the reaction cyclo[C(C)CHCHCHCH]* → cyclo[C(C)CCHCHCH]* + H* on Ru(0001)
functional: r²SCAN+rVV10//rev-vdW-DF2
remark: the same calculation in rev-vdW-DF2 missed its lab check
activation barrier from the adsorbed reactant: 0.84 eV